First-principles data

| Compound | Symmetry | Case | Theory | Electron effective mass [m_e] |
|---|---|---|---|---|
| ZrS2 | P-3m1 | -1.5% biaxial strain in the (0001) plane, other dimensions held | TASK | 0.56 |
| GeSiS2Se2 | C2, no. 5 | C2 atomic arrangement with 50% mixed pairs | DFT (PBE) | 0.51 |